{"compound": "Ta2HfC2Si", "space_group": "I4mm, No. 107", "method": "DFT (PBEsol)", "single-crystal elastic constant C33 [GPa]": 270.6, "single-crystal elastic constant C44 [GPa]": 64.65, "VRH Poisson's ratio": 0.290, "polycrystalline longitudinal sound velocity [km s⁻¹]": 5.282, "polycrystalline transverse sound velocity [km s⁻¹]": 2.875, "Debye temperature from elastic constants [K]": 394.2}
{"compound": "K2PtSeS", "space_group": "C2/c, No. 15", "method": "EV93", "effective mass of electrons [m_e]": 0.66}
{"compound": "InAl3Sb2As2", "space_group": "Cm, No. 8", "system": "-0.8% biaxial strain in the (010) plane", "method": "r2SCANh", "calculated smallest valence-to-conduction band gap at the same k-point [eV]": 0.866}
{"compound": "ZnCu2", "space_group": "Fd-3m, No. 227", "method": "DFT (r2SCAN)", "volumetric mass density [g/cm^3]": 8.303, "average nearest-neighbor distance ⟨dNN⟩ [Å]": 2.525, "a [Å]": 6.753, "mean Zn-site bond distance (CN = 16) [Å]": 2.831}
{"compound": "InSbO4", "space_group": "P21/c, No. 14", "method": "r2SCAN+D3(BJ)", "calculated energy band gap [eV]": 1.75}
{"compound": "BaPbTi2O6", "space_group": "Pmm2", "method": "hybrid DFT (HSE06)", "average volume per atom [Å3/atom]": 13.1}
{"compound": "CuGa3As2Se2", "space_group": "P-4m2, No. 115", "method": "hybrid DFT (HSE06)", "average volume per atom [Å3/atom]": 22.6}
{"compound": "Na2MoO2S2", "space_group": "C2/c, No. 15", "method": "DFT (PBEsol)", "remark": "doubtful: it relaxed to a cell whose proportions differ from the given one's by over 8%", "average volume per atom [Å3/atom]": 19.8}
{"compound": "BaSi2", "space_group": "P4332", "system": "+1% uniaxial strain along [001]", "method": "vdW-DF3-opt2", "lowest zone-center optical phonon frequency (negative if imaginary) [1/cm]": 55.90}
{"compound": "NbMo4Si", "space_group": "Amm2", "system": "+2% uniaxial strain along [001]", "method": "PET-OMat-S (machine-learned potential)", "lowest zone-center optical phonon frequency (negative if imaginary) [1/cm]": 82.72}
{"compound": "MnGaGe", "space_group": "P4/nmm, No. 129", "system": "-2.4% biaxial strain in the (100) plane", "method": "DFT (r2SCAN)", "average volume per atom [Å3/atom]": 15.3}
{"compound": "Ta2Mo2C3", "space_group": "R3m, No. 160", "method": "DFT (PBEsol)", "heat of formation [eV/atom]": -0.35}
{"compound": "AgInAt4", "space_group": "I-4, No. 82", "method": "DFT (r2SCAN)", "hole effective mass (harmonic mean over directions) [m_e]": 0.592}
{"compound": "SrTa2O6", "space_group": "C2/m", "system": "+3.6% shear strain between [100] and [010]", "method": "DFT (r2SCAN)", "static εr": 12.3, "expt.": "unstrained SrTa2O6 (phase not stated): static permittivity = 110"}
{"compound": "NiAs-type IrSn", "method": "BEEF-vdW", "calculated energy band gap [eV]": 0.00}
{"compound": "KNa2Au3C6", "space_group": "C2/m, No. 12", "method": "WC", "hole effective mass (harmonic mean over directions) [m_e]": 0.795}
{"compound": "Mg3ZnO2S2", "space_group": "C2, No. 5", "method": "DFT (LDA)", "average volume per atom [Å3/atom]": 15.7}
{"compound": "Zn2Mg2SeTe3", "space_group": "R3m, No. 160", "method": "PET-OMat-S (machine-learned potential)", "remark": "without LO-TO splitting", "top zone-centre optical mode [1/cm]": 281}
{"compound": "Li2ZnSnS3Se", "space_group": "P1, No. 1", "method": "r2SCAN+SOC", "remark": "doubtful: it includes the strain energy of another functional's geometry", "heat of formation [eV/atom]": -1.04}
{"compound": "ZrNbN2", "space_group": "Pmma, No. 51", "method": "r2SCAN+D3(BJ)", "DOS within ~0.2 eV of EF [states/eV per atom]": 0.422}
{"compound": "Sc3AlN4", "space_group": "Pm-3m, No. 221", "system": "at 10 GPa", "method": "GW (G0W0 from HSE06)", "calculated energy band gap [eV]": 1.68}
{"compound": "Co2PdPt", "space_group": "P4/mmm, No. 123", "method": "OFR2", "average volume per atom [Å3/atom]": 12.9}
{"compound": "Ga-III", "method": "r2SCAN+SOC", "resistivity–mean free path product in the basal plane [10⁻¹⁶ Ω m²]": 5.715, "out-of-plane (c-axis) ρλ product [10⁻¹⁶ Ω m²]": 4.982}
{"compound": "NbZr2TiN4", "space_group": "Pmm2, No. 25", "method": "PET-OMat-S (machine-learned potential)", "VRH shear modulus G [GPa]": 116.8, "Hill-averaged Young's modulus [GPa]": 303.2, "VRH Poisson's ratio": 0.298, "polycrystalline longitudinal sound velocity [km s⁻¹]": 7.625, "polycrystalline transverse sound velocity [km s⁻¹]": 4.089, "Debye temperature from elastic constants [K]": 606.4}